| formula | symmetry | case | theory | remark | result |
|---|---|---|---|---|---|
| Y4PdZn2Al | R-3m | (10-10) surface, 7.2 Å film | r²SCAN | - | electronic density of states near the Fermi level (within about 0.2 eV) 0.826 states/eV per atom |
| (010)-oriented SnNi2Y2 surface | Immm, orthorhombic | 5.6 Å film | HSE | - | electronic density of states near the Fermi level (within about 0.2 eV) 0.415 states/eV per atom |
| AlCuTi4 | P4/mmm, tetragonal | - | vdW-DF | - | electronic density of states near the Fermi level (within about 0.4 eV) 0.936 states/eV per atom |
| Sc5Ga2N7 | C2/m | - | HSE | - | calculated largest eigenvalue gap in the neighborhood of the Fermi level 1.772 eV; calculated energy gap between occupied and unoccupied states 1.772 eV |
| (100)-oriented ScY4As5 surface | I4/m, tetragonal | 9.0 Å film | LDA | - | electronic density of states near the Fermi level (within about 0.2 eV) 0.064 states/eV per atom |
| Nb3Ni2 | I4/mmm | neutral Nb vacancy (14-fold site), 25-atom cell, Nb-rich | HSE | doubtful: it includes the strain energy of another functional's geometry | E_f 2.97 eV |
| WV3 | P4/mmm, tetragonal | - | optB88-vdW | - | electronic density of states near the Fermi level (within about 0.4 eV) 1.347 states/eV per atom |
| ordered KInAs0.5P0.5 | P-1, triclinic | - | PET-MAD-S 1.6+D3(BJ) (machine-learned potential) | - | G_VRH 7.89 GPa; VRH Young's modulus 21.81 GPa; ω_max(Γ) of the simulation cell 268.1 cm^-1; excess enthalpy over a mechanical mixture of C2/m KInP and C2/m KInAs 0.721 meV atom⁻¹; Hill-averaged Poisson ratio 0.381; longitudinal sound speed in the polycrystalline material 3.252 km/s |
| (100)-oriented Ag5MgSr surface | I-4m2, tetragonal | 7.2 Å film | r2SCAN+SOC | doubtful: it includes the strain energy of another functional's geometry | surface energy per unit area 0.93 J m-2 |
| (100)-oriented MnSr2TeO6 surface | I4/m, tetragonal | 8.4 Å film | GGA-PBEsol | not the ground state | net magnetization 0.37 μB/atom |
| perovskite HfSrS3 | Pnma, orthorhombic | - | vdW-DF3-opt1 | doubtful: it includes the strain energy of another functional's geometry | formation enthalpy -2.02 eV per atom |
| CaPd3Au2 | P6/mmm | Sr substituting for Ca, 1 in 6 | r2SCAN+SOC | - | electronic density of states near the Fermi level (within about 0.4 eV) 0.532 states/eV per atom |